Crystal; Space group; System; Method; Remark; Result
rhombohedral Al₂B₃P₄As; No. 160; -; MACE-MPA-0 (machine-learned potential); -; "elastic stiffness c44 41.78 GPa; Hill-averaged Poisson ratio 0.291; empirically estimated Vickers hardness 7.463 GPa; speed of sound (longitudinal, polycrystalline) 7.386 km/s; isotropic aggregate V_S 4.011 km/s; Θ_D (elastic) 535.3 K"
cubic MgHfRhGa; No. 216; In substitutional on Ga, 1 in 8; BEEF-vdW; -; D(E) averaged from about 0.4 eV below to about 0.4 eV above E_F 0.483 states/eV per atom
monoclinic MnZnF₄; No. 14; (010) face, 7.2 Å film; DFT-HSE06; not the ground state; total magnetic moment per atom 0.83 μB/atom
orthorhombic Al₆P₅As; No. 21; Cd substitutional on Al (next to 1 As and 3 P), 1 in 24; DFT-r2SCAN; -; "cell length a 5.534 Å; lattice parameter b 16.57 Å; cell parameter along the c axis 5.522 Å; ⟨d_NN⟩ (dopant site, 4-fold coordination) 2.543 Å; ΔV_atom/V_atom 0.838 %"